DFT results

GaPV2O8 (#12)
functional: rVV10
remark: doubtful: it includes the strain energy of another functional's geometry
formation energy from the elements: -2.02 eV per atom

LaTi2In3 (#123)
functional: rMS-RPBEl
remark: doubtful: it includes the strain energy of another functional's geometry
formation energy from the elements: -0.26 eV per atom

Sr2AuAs (#225)
functional: PBEsol+D3
formation energy from the elements: -0.99 eV per atom

LiTiNO (Pmmn)
functional: RPA@r2SCAN
remark: doubtful: it includes the strain energy of another functional's geometry
formation energy from the elements: -2.13 eV per atom

MnSc2O (#160)
functional: RPA@PBEsol
remark: doubtful: it includes the strain energy of another functional's geometry
formation energy from the elements: -1.45 eV per atom

HfZrPtTe5S (#8)
functional: hybrid DFT (HSE06)
remark: doubtful: it includes the strain energy of another functional's geometry
formation energy from the elements: -0.84 eV per atom

B3N2As (P3m1)
functional: hybrid DFT (HSE06)
remark: doubtful: it includes the strain energy of another functional's geometry
formation energy from the elements: -0.18 eV per atom

W5Nb4 (#12)
functional: hybrid DFT (HSE06)
formation energy from the elements: -0.05 eV per atom